Calculated properties

Experimentally, ZrC (fcc, Fm-3m) has a formation enthalpy of -184.6 kJ/mol, or -0.9566 eV/atom (298 K). Calculations on ZrC (zirconium carbide) (space group #160) with DFT (PBE) (remark: doubtful: it includes the strain energy of another functional's geometry) yield a ΔEf of -0.38 eV/atom.
In experiments on TaN (hcp), the Young's modulus is 575.6 GPa. With DFT (PBEsol), we obtain for θ-tantalum nitride an average DOS within approximately ±0.2 eV of the Fermi level of 0.036 states/eV per atom, a shear modulus (VRH average) of 256.7 GPa, a Young's modulus (Voigt–Reuss–Hill average) of 624.2 GPa, an elastic stiffness constant C11 of 677.7 GPa, an elastic stiffness constant C12 of 220.5 GPa and an elastic stiffness constant C13 of 159.4 GPa.